DFT results

crystal  symmetry  functional  remark  formation enthalpy [eV/atom]
Zr<sub>2</sub>SnMoTe<sub>8</sub>  P2/m, #10  DFT (PBEsol)  not the ground state; doubtful: it includes the strain energy of another functional's geometry  -0.4
CuNiSeTe  Pmm2, #25  MACE-MPA-0 (machine-learned potential)  doubtful: it includes the strain energy of another functional's geometry  -0.1
AgTaO3  R3c  DFT (PBE)  -  -2.0
HfNbN<sub>2</sub>  Imma, #74  MACE-MPA-0 (machine-learned potential)  -  -1.4
BiSbS<sub>3</sub>  C2/m, #12  PBE+D3(BJ)  -  -0.4
GePbC  P3m1, #156  MACE-MPA-0 (machine-learned potential)  -  0.9
TiMoTe<sub>4</sub>  P-6m2, #187  r2SCAN+rVV10  doubtful: it includes the strain energy of another functional's geometry  -0.5
CoNiGeS<sub>4</sub>  Cm, #8  DFT (PBE)  doubtful: it includes the strain energy of another functional's geometry  -0.3
B2 TiAu  Pm-3m, #221  AM05  -  -0.3
SnReTe<sub>4</sub>  P2/m, #10  rev-vdW-DF2  -  0.0
CdHgZnS<sub>3</sub>  P3m1, #156  DFT (PBEsol)  -  -0.5
InAu<sub>2</sub>Sb<sub>3</sub>  P3m1, #156  PET-OMat-S (machine-learned potential)  -  0.0
Ga<sub>4</sub>Te<sub>2</sub>SeS  P3m1, #156  r2SCAN+D3(BJ)  doubtful: it includes the strain energy of another functional's geometry  -0.5
GaSc<sub>2</sub>N<sub>3</sub>  P3m1, #156  MACE-MPA-0 (machine-learned potential)  -  -1.3
Zr<sub>6</sub>CN<sub>5</sub>  P-3m1, #164  DFT (PBEsol)  doubtful: it includes the strain energy of another functional's geometry  -1.8
Pt<sub>5</sub>ZnSi  P4/mmm, #123  DFT (PBEsol)  doubtful: it includes the strain energy of another functional's geometry  -0.4
SnGe<sub>3</sub>  P-6m2, #187  RPBE  -  0.0
NiCuAl  P3m1, #156  SevenNet-0 (machine-learned potential)  -  -0.2
Nb<sub>4</sub>Se<sub>3</sub>  R-3m, #166  rev-vdW-DF2  -  -0.3
Mn<sub>2</sub>CuAgIn<sub>8</sub>  P422, #89  DFT (PBEsol)  doubtful: it includes the strain energy of another functional's geometry  0.1
VCoSi  Pnma  rVV10  -  -0.5
AgCuCl2  P4/mmm  SevenNet-l3i5 (machine-learned potential)  -  -0.3
Sc2GaAlSe6  R3  DFT (PBEsol)  -  -1.1
ZrPtSi<sub>2</sub>  Pmc2<sub>1</sub>, #26  DFT (r2SCAN)  doubtful: it includes the strain energy of another functional's geometry  -0.6